With GGA-PBEsol, we obtain for Ag substituting for Al at the Σ3 (111)[1-10] symmetric tilt grain boundary in NiAl with the CsCl structure (areal solute density 1/0.57 nm⁻²) (remark: not checked against measurements) a segregation energy from a substitutional site in bulk NiAl (negative if bound) (most stable site) of -0.33 eV.